First-principles data

Au4ICl7 [P1] by r2SCAN => magnetization M 0.00 μ_B/atom
CaCd2AsP [P2/m] by HSEsol => heat of formation -0.68 eV atom⁻¹
hexagonal HfMgS2 [P63/mmc] by r2SCAN => volumetric mass density 6.42 g cm⁻³, E_compound − E_competing phases 110 meV/atom, cohesive energy per atom 5.07 eV atom⁻¹
orthorhombic K2Se [Pnma] by r²SCAN+rVV10 => theoretical energy gap 2.54 eV
rhombohedral Si3N2H3Cl11 [R3] by r²SCAN+D4 => theoretical minimum direct energy gap 3.81 eV
Ta5Al3C [P63/mcm] by PBE => mean atomic volume 15.6 Å^3/atom
tetragonal FeBaAsH [P4/nmm] by r2SCAN => maximum local moment m_max 2.98 Bohr magnetons, magnetization 0.00 T, energy advantage of parallel spin alignment over the best alternative arrangement -347.3 meV per magnetic atom
B2 AlRh [Pm-3m] by r2SCAN => modulus of rigidity (G) 117 GPa, tensile modulus 298 GPa
orthorhombic Nb2GdB2H4 [Cmmm] by r2SCAN => heat of formation -0.56 eV atom⁻¹
orthorhombic AuRb2Sb [Cmcm] by r2SCAN => magnetization M 0.00 μ_B/atom
monoclinic YNa3Br6 [P21/c] by r2SCAN => K0 19 GPa
LuNaCs2Cl6 double perovskite by r²SCAN0 => theoretical energy gap 8.00 eV
tetragonal YSe2 [P4/nmm] by PBE => heat of formation -1.58 eV atom⁻¹
monoclinic Cu3K8O8 [C2/m] by r2SCAN => mean atomic volume 20.2 Å^3/atom
Ba2AuC2 [C2/m] by PBE => mean atomic volume 28.6 Å^3/atom
monoclinic NaMnO5P [C2/c] by r2SCAN => maximum local moment m_max 2.25 Bohr magnetons, magnetization 0.00 T, energy advantage of parallel spin alignment over the best alternative arrangement -81 meV per magnetic atom